Simulation summary

PBEsol on HSE06 geometries run on wurtzite AlN [P63mc], Hf on Al's site next to Sc on Al's site, charge -1, spin 1, about Cs symmetry, nucleus: Al with 4 N at 1.88 to 1.90 Å, 5.39 Å from the atom with the most spin, mean of 2 alike (remark: the isotropic part lacks core polarization) finished: isotropic hyperfine parameter a for ²⁷Al = 5.26 MHz, ²⁷Al anisotropic hyperfine constant b (A∥ = a + 2b) = 0.30 MHz